Simulation summary

α-cristobalite SiO$_{2}$(101) with 4.9 Q3 silanols (single Si-OH) per nm², reaction O-GaEt2* + H2O → O-GaEt(OH)* + C2H6 (co-reactant's ligand exchange; following O-H* + GaEt3 → O-GaEt2* + C2H6; the grafted Ga is bonded to one O and one OH of the surface), lateral cell area of 1.63 nm² by transition-state theory on ωB97M-V//r²SCAN+rVV10 (remark: r2SCAN+rVV10 missed its lab check on barriers) → log10(rate/s⁻¹) per free site from the gas at 1 Torr, 100 °C -5.3, log10(rate/s⁻¹) per free site from the gas at 1 Torr, 200 °C -3.9, log10(rate/s⁻¹) per free site from the gas at 1 Torr, 300 °C -3.0, log10(rate/s⁻¹) per free site from the gas at 1 Torr, 400 °C -2.3, log10 k$_{ads}$→TS (k in s⁻¹) at 100 °C -5.1, log10 k$_{ads}$→TS (k in s⁻¹) at 200 °C -1.6
clean Si(001)-2×1, reaction GeH3Cl(g) → GeH3* + Cl* (dissociative adsorption; the two halves go to facing atoms of two dimer rows) at whichever two nearby dimer atoms give the lowest path (bare Si and bare Si), 2.36 nm² cell by transition-state theory on RPBE//r²SCAN+rVV10 (remark: r2SCAN+rVV10 missed its lab check on barriers; a state with two lone dangling bonds may have a lower, spin-polarized form; the saddle may be that of another motion) → log10(rate/s⁻¹) per free site from the gas at 1 Torr, 600 °C 0.8, log10(rate/s⁻¹) per free site from the gas at 1 Torr, 800 °C 1.0, log10(rate/s⁻¹) per free site from the gas at 1 Torr, 1000 °C 1.3